Calculated properties

Within r²SCAN, Ba5 Cd1 Ir1 Pb1 [Fmmm] is found to have a net moment of 0.00 μB/atom.